Simulation summary

rev-vdW-DF2 run on SiH3Cl(a) → SiH2Cl(a) + H(a) on Si-terminated t-WSi2(112) predosed to a coverage of 12.9 O atoms/nm², A = 1.24 nm² (remark: this method missed its lab check on clean surfaces' barriers; the surface itself rearranges; may include a further rebuilding of the surface) finished: activation barrier for the back reaction starting from separately adsorbed products = 1.39 eV, transition-state level on the energy profile, with the gas-phase reactant as zero = 0.75 eV
rev-vdW-DF2 run on splitting of Ir(PF3)* into Ir* and PF3* on Si-terminated IrSi(011), indexed with b < a < c, precovered by 16.5 Si per square nanometre, A = 1.57 nm² (remark: this method missed its lab check on clean surfaces' barriers; the surface itself rearranges; only an estimate, as no saddle converged) finished: activation barrier for the back reaction starting from separately adsorbed products = 0.40 eV
r²SCAN+rVV10//rev-vdW-DF2 run on *SiH3CH3 decomposition to *CH3 + *SiH3 over the Si-terminated (10-12) facet of NbSi2 already covered by 5.2 I adatoms per nm², A = 1.53 nm² (remark: the same calculation in rev-vdW-DF2 missed its lab check on clean surfaces' barriers; the layer rearranges into a higher form than its reference, and a lower one may exist; an adsorbed state may be short-lived; the surface itself rearranges; a lower path, on which other bonds change too, may exist) finished: activation barrier for the back reaction starting from separately adsorbed products = 2.58 eV
r²SCAN+rVV10//rev-vdW-DF2 run on reaction SiI* + H* → HI* + Si* on Si-terminated TaSi2(10-12) precovered with 7.9 Si per nm², A = 1.53 nm² (remark: the same calculation in rev-vdW-DF2 missed its lab check on clean surfaces' barriers) finished: activation barrier for the back reaction starting from separately adsorbed products = 0.09 eV
RPBE//rev-vdW-DF2 run on the reaction Si2H6* → 2 SiH3* on Co/Si-terminated CoSi(100) precovered with 2.6 acac per nm², 1.56 nm² cell, acac: acetylacetonate (remark: the barrier may be too high, as the path starts above the reactants' lowest state) finished: activation barrier for the back reaction starting from separately adsorbed products = 0.61 eV, transition-state level on the energy profile, with the gas-phase reactant as zero = 0.93 eV
rev-vdW-DF2 run on reaction H2* → 2 H* on Al-terminated θ-CuAl2(001) precovered with 21.9 H per nm², A = 1.46 nm² (remark: this method missed its lab check on clean surfaces' barriers; the surface itself rearranges; the layer rearranges into a higher form than its reference, and a lower one may exist) finished: activation barrier for the back reaction starting from separately adsorbed products = 0.76 eV, transition-state level on the energy profile, with the gas-phase reactant as zero = 1.34 eV, difference in gas-referenced transition-state energy between the covered and clean surfaces (covered − clean) = 0.76 eV
r²SCAN+rVV10//rev-vdW-DF2 run on splitting of adsorbed N2 into 2 adsorbed nitrogen atoms on the ruthenium (10-15) surface carrying 8.9 NH species per square nanometer, A = 1.35 nm² (remark: the same calculation in rev-vdW-DF2 missed its lab check on clean surfaces' barriers; the layer rearranges into a higher form than its reference, and a lower one may exist; the barrier may be too high, as the path starts above the reactants' lowest state) finished: activation barrier for the back reaction starting from separately adsorbed products = 1.21 eV
optB88-vdW//rev-vdW-DF2 run on the reaction CH3OH* + Cl* → CH3O* + HCl* on Mo(110) precovered with 8.9 Cl per nm², 1.12 nm² cell (remark: the same calculation in rev-vdW-DF2 missed its lab check on clean surfaces' barriers; the layer rearranges into a higher form than its reference, and a lower one may exist; the saddle has no imaginary mode on a rigid slab) finished: activation barrier for the back reaction starting from separately adsorbed products = 0.84 eV
optB88-vdW//rev-vdW-DF2 run on Si3H8(a) → SiH3SiHSiH3(a) + H(a) on Si-terminated Mo3Si(110) predosed to a coverage of 14.8 F atoms/nm², A = 1.35 nm² (remark: the same calculation in rev-vdW-DF2 missed its lab check on clean surfaces' barriers; the surface itself rearranges; the layer rearranges into a lower form than its reference; counts from the reactant's rearranged layer; may include a further rebuilding of the surface) finished: activation barrier for the back reaction starting from separately adsorbed products = 0.97 eV
RPBE//rev-vdW-DF2 run on step SiCl3* → SiCl2* + Cl* on Si-precovered CsCl-type RuSi(110) (Ru/Si termination, 14.4 Si nm⁻²), A = 0.97 nm² (remark: the surface itself rearranges) finished: activation barrier for the back reaction starting from separately adsorbed products = 0.74 eV
r²SCAN+rVV10//rev-vdW-DF2 run on SiH3Cl* → SiH2Cl* + H* on Si-terminated C54-TiSi2(111) with preadsorbed CH3CH(CH3)O at 4.4 nm⁻², A = 1.36 nm² (remark: the same calculation in rev-vdW-DF2 missed its lab check on clean surfaces' barriers; the surface itself rearranges; the layer rearranges into a higher form than its reference, and a lower one may exist; the layer has a lower arrangement that the search missed; counts from the reactant's rearranged layer; the top may be too high, as its layer is in a higher form than the reactant's; the search may have missed a lower arrangement of the layer) finished: activation barrier for the back reaction starting from separately adsorbed products = 0.20 eV
rev-vdW-DF2 run on the reaction AlH(CH3)2* → AlH(CH3)* + CH3* on Al/Rh-terminated RhAl(110) precovered with 15.8 Al per nm², 1.01 nm² cell (remark: this method missed its lab check on clean surfaces' barriers; the surface itself rearranges; an adsorbed state may be short-lived) finished: activation barrier for the back reaction starting from separately adsorbed products = 0.18 eV
RPBE//rev-vdW-DF2 run on SiH2I2* → SiH2I* + I* step on RhSi(011) with Si termination, MnP prototype, axes b < a < c, and 8.8 Cl per nm² preadsorbed, A = 1.58 nm² (remark: a lower path may have been missed) finished: activation barrier for the back reaction starting from separately adsorbed products = 1.37 eV
r²SCAN+rVV10//rev-vdW-DF2 run on reaction SiH2I2* → SiH2I* + I* on Ni/Si-terminated NiSi(111) precovered with 5.2 I per nm², A = 1.16 nm² (remark: the same calculation in rev-vdW-DF2 missed its lab check on clean surfaces' barriers; the layer rearranges into a higher form than its reference, and a lower one may exist; an adsorbed state may be short-lived; the surface itself rearranges) finished: activation barrier for the back reaction starting from separately adsorbed products = 1.50 eV
RPBE//rev-vdW-DF2 run on elementary step SiH3Cl* → SiH3* + Cl* on the Si-precovered (15.8 per nm²) Si-terminated PtSi(011) surface, axes b < a < c, A = 1.58 nm² (remark: the surface itself rearranges; the layer rearranges into a lower form than its reference; the search may have missed a lower arrangement of the layer) finished: activation barrier for the back reaction starting from separately adsorbed products = 1.70 eV
r²SCAN+rVV10//rev-vdW-DF2 run on the reaction N2H4* + F* → NH2NH* + HF* on Rh(111) precovered with 9.9 F per nm², 1.01 nm² cell (remark: the same calculation in rev-vdW-DF2 missed its lab check on clean surfaces' barriers; an adsorbed state may be short-lived; the slab's lower magnetic state isn't used) finished: activation barrier for the back reaction starting from separately adsorbed products = 0.84 eV